Simulation summary

Crystal  Space group  System  Functional  Remark  Result
gas-phase reaction SnH3(NH2) → SnH2 + NH3  -  -  transition-state theory on PBE0-D3(BJ)  not checked against measurements  log10 of the high-pressure rate constant in s⁻¹ (200 °C) -8.3; log10 of the high-pressure rate constant in s⁻¹ (300 °C) -4.5; log10 of the high-pressure rate constant in s⁻¹ (400 °C) -1.8
TaN  P-6m2  WC-type structure, in shear on (10-11) along [-12-10], other stresses relaxed  r2SCAN meta-GGA  -  stiffness of the softest long-wavelength acoustic wave (at 17.5% shear strain) 16.2 GPa
hexagonal BN  -  Alᵢ  r2SCAN+rVV10  this charge state isn't settled  distance from the Al atom to its nearest neighbour, N (charge -2) 1.84 Å
the aqueous cleavage of the Ge-H bond of GeH(SiH3)2-H (a cluster model of SiGe) by HF2⁻  -  3 further explicit waters, etchant at 1 mol/L, direct path with no adduct  ωB97M-V/SMD//B3LYP-D4  this method missed its lab check  electronic energy of the reactant complex relative to the separated reactants -20.8 kJ/mol; electronic energy of the transition state relative to the separated reactants (2 Ge-F bonds form, Ge-H breaks and H transfer) 81.5 kJ/mol; electronic energy of the product complex relative to the separated reactants -17.3 kJ/mol
insertion reaction WF₆ + SiH₂ → W(SiH₂F)F₅ in the gas phase  -  -  transition-state theory with Eckart tunneling on ωB97M-V//ωB97X-D3(BJ)  this method missed its lab check on rates; may be far slower at low pressure  log10 of the reaction probability per collision (100 °C, high-pressure limit) -5.3; log10 of the reaction probability per collision (200 °C, high-pressure limit) -4.9; log10 of the reaction probability per collision (300 °C, high-pressure limit) -4.6; log10 of the reaction probability per collision (400 °C, high-pressure limit) -4.3
CH₂OH* on mixed Ru/Si-terminated RuSi(110) (CsCl structure)  -  -  rev-vdW-DF2  -  shortest bond from adsorbate C to surface Ru 2.16 Å; shortest bond from adsorbate O to surface Ru 2.29 Å; C-H bond length within the adsorbate 1.10 Å; C-O bond length within the adsorbate 1.49 Å; O-H bond length within the adsorbate 0.98 Å
MoCl₅* → MoCl₄* + Cl* on Mo(110) already carrying 7.1 × 10¹⁴ CH₃/cm²  -  1.12 nm² cell  harmonic transition-state theory on optB88-vdW//rev-vdW-DF2  the same calculation in rev-vdW-DF2 missed its lab check on clean surfaces' barriers; the layer rearranges into a higher form than its reference, and a lower one may exist; may be too fast, as any rise to the separated fragments isn't counted  log10 of the forward rate constant in s⁻¹ (200 °C) 7.6; log10 of the forward rate constant in s⁻¹ (300 °C) 8.5; log10 of the forward rate constant in s⁻¹ (400 °C) 9.1; log10 of the reaction probability per collision from the gas (300 °C, if the layer doesn't block it) 0.0
gaseous LiH  -  name: lithium hydride  ωB97M-V//ωB97X-D3(BJ)  -  change in the cation's energy on relaxing from the neutral's geometry (the cation is in loosely held pieces) -0.38 eV
gas-phase dissociative electron attachment e⁻ + AlH2(OSiMe3) → AlH2 + OSiMe3⁻  -  -  PBE0-D3(BJ)//ωB97X-D3(BJ)  not checked against measurements  thermochemical threshold energy at 0 K 2.77 eV
neutral Li atom interacting with a neutral Ga atom in vacuum  -  lowest electronic state found, relative to the separate atoms  scalar-relativistic LDA  not checked against measurements  interaction energy (0.7 Å apart) 74.15 eV; interaction energy (0.8 Å apart) 45.33 eV; interaction energy (0.9 Å apart) 28.78 eV; interaction energy (1 Å apart) 18.95 eV; interaction energy (1.1 Å apart) 12.82 eV; interaction energy (1.2 Å apart) 8.791 eV
interstitial H in amorphous Ga-Zn-O with an Ga/Zn atomic ratio of 2/1  -  168-atom sample no. 4, Fermi level at the conduction band minimum, against ½H2  DD-PBE0  a learned potential made the glass; the activation energy is too high, to judge by measurements  lowest formation energy plus long-range migration barrier (charge +1) 1.50 eV
Si-rich a-SiN:H (13% H) containing one added Zn atom  -  charge +2, Fermi level at mid-gap, mean over cells' lowest sites  r2SCAN+rVV10 on r2SCAN geometries  not checked against measurements; the glass is a bond-switching model; the glass settled further in some cells  solution energy (against bulk Zn) 2.66 eV; solution energy (against a free Zn atom) 0.98 eV
amorphous In-Ga-Zn oxide (In:Ga:Zn = 1:3:2)  -  Ga atom (neighbours O at 1.79, 1.81, 1.88 and 1.98 Å; nearest metal Ga at 2.90 Å; 2.81 Å from the defect) at interstitial H (charge +1; as a hydroxyl; nearest metals Zn at 2.4 Å, Zn at 2.5 Å, In at 2.6 Å, Ga at 2.6 Å and In at 2.7 Å)  LAK ΔSCF on r2SCAN geometries  not checked against measurements; a learned potential made the glass; without the cell's charged background, about 0.2 eV higher per unit of positive charge  core-level Ga 2p binding-energy shift (relative to its element's mean in the defect-free film) 0.28 eV
gas-phase abstraction TaH3Cp2 + OH → TaH2Cp2 + H2O  -  -  ωB97M-V//ωB97X-D3(BJ)  this method missed its lab check on transition metals' reaction enthalpies; strong spin-orbit coupling is left out  reaction enthalpy at 298 K -230.6 kJ/mol; Gibbs energy of reaction at 100 °C and 1 bar -235.3 kJ/mol; Gibbs energy of reaction at 200 °C and 1 bar -236.4 kJ/mol; Gibbs energy of reaction at 300 °C and 1 bar -237.4 kJ/mol; Gibbs energy of reaction at 400 °C and 1 bar -238.3 kJ/mol
β-Si₃N₄ (0001) slab with 6.0 surface NH₂ and 6.0 surface NH per square nanometer  -  etch step (*N)2SiF2 + H(g) → (*N)SiF2• + *NH (H• breaking the Si-N back bond, from the N side; once the site has reacted with 1 HF; the site also has a dative bond to *NH2), 1.50 nm² cell  HSE06-D3(BJ)//r2SCAN+rVV10  not checked against measurements  adsorption energy before reaction (negative if bound) 0.07 eV; reaction energy (from the separated reactants to the product, at the best site found) -0.33 eV
amorphous gallium zinc oxide with an atomic Ga:Zn ratio of 5:1  -  Ga atom (neighbours O at 1.83, 1.84, 1.86 and 1.88 Å; nearest metal Zn at 2.93 Å; 4.13 Å from the defect) at an O vacancy (charge +1; the missing O was bonded to 2 Ga and 1 Zn; nearest metals Ga at 1.6 Å, Zn at 2.0 Å, Ga at 2.5 Å, Ga at 2.8 Å and Ga at 3.2 Å)  r2SCAN meta-GGA  not checked against measurements; a learned potential made the glass; this method's Ga and In couplings were 30 to 70% too small in two measured radicals; the isotropic part lacks core polarization; this form is never the stable one in HSE06  isotropic ⁶⁹Ga hyperfine coupling 65.5 MHz; principal ⁶⁹Ga hyperfine value (smallest in size) 63.0 MHz; principal ⁶⁹Ga hyperfine value (middle in size) 63.7 MHz; principal ⁶⁹Ga hyperfine value (largest in size) 69.9 MHz
monoclinic HfO₂  P2₁/c, #14  Fᵢ-F_{O} pair, charge -1, spin 1/2, on the O site with 3 Hf at a mean 2.08 Å, about C1 symmetry, nucleus: Hf with 7 O at 2.07 to 2.30 Å, 3.27 Å from the atom with the most spin  r2SCAN on HSE06 geometries  hardly checked against measurements for such a metal; the orbital term is left out, and may be large; the isotropic part lacks core polarization  isotropic ¹⁷⁷Hf hyperfine coupling a -21.8 MHz; axial ¹⁷⁷Hf hyperfine coupling b (A∥ = a + 2b) 4.18 MHz
gas-phase reaction Bi(NMe2)3 + HF → BiF(NMe2)2 + HNMe2  -  -  ωB97M(2)//PBE0-D3(BJ)  not checked against measurements  reaction enthalpy at 298 K -66.3 kJ/mol
the second intermediate in the aqueous cleavage of the Ta-O bond of TaO(OH)2-OTaO(OH)2 (a cluster model of Ta2O5) by H2SO4  -  3 further explicit waters, etchant at 1 mol/L, its parts already together, a path on which the metal first binds the new group; at this point: with the bond whole and a new group other than water on the metal  B3LYP-D4/C-PCM  -  Ta-O distance (bond to the leaving group) 2.107 Å
a free-standing (110) film of 10 cation layers cut from polar orthorhombic (Pca21) Hf0.5Zr0.5O2  -  polar axis c, Hf and Zr in alternate planes, bare  r2SCAN+rVV10  not checked against measurements  mean bond length in cation layer 1 (counted from the surface, mean of both faces) 2.069 Å; mean bond length in cation layer 2 (counted from the surface, mean of both faces) 2.132 Å; mean bond length in cation layer 3 (counted from the surface, mean of both faces) 2.135 Å; mean bond length in cation layer 4 (counted from the surface, mean of both faces) 2.140 Å; mean bond length in cation layer 5 (counted from the surface, mean of both faces) 2.139 Å
the aqueous cleavage of the Si-O bond of Si(OH)3-OSiH3 (a cluster model of SiO2) by water (helped by F⁻)  -  3 further explicit waters, etchant at 1 mol/L, associative path  PBE0-D3(BJ)/SMD//B3LYP-D4  this method missed its lab check  Gibbs energy of the reactant complex relative to the separated reactants (25 °C) 2.4 kJ/mol; Gibbs energy of the first transition state relative to the separated reactants (Si-O forms and H transfer, 25 °C) 70.9 kJ/mol; Gibbs energy of the intermediate relative to the separated reactants (adduct, 25 °C) 52.3 kJ/mol; Gibbs energy of the second transition state relative to the separated reactants (Si-O breaks and H transfer, 25 °C) 69.5 kJ/mol; Gibbs energy of the product complex relative to the separated reactants (25 °C) 10.3 kJ/mol
gas-phase reaction AlCl3(CO) → AlCl3 + CO  -  -  a collision-limit estimate on ωB97M(2)//PBE0-D3(BJ)  not checked against measurements  log10 of an upper bound on the high-pressure rate constant in s⁻¹ (200 °C) 11.8; log10 of an upper bound on the high-pressure rate constant in s⁻¹ (300 °C) 12.7
B-Ta₂O₅  C2/c, #15  Zn_{Ta}  G0W0 from r2SCAN + r2SCAN relaxation energies  the host's gap is unsure; the carriers probably lie mostly on the host's atoms; not converged with the cell's size; not checked against measurements  transition level above valence band (+2/+1) 1.03 eV
cubic BAs  F4̄3m, #216  Siᵢ, with the pure elements as reservoirs  r2SCAN with HSE06 band edges  a lower state may be missing; not checked against measurements  formation energy with Fermi level in mid gap 7.96 eV; most stable charge with Fermi level in mid gap 2 e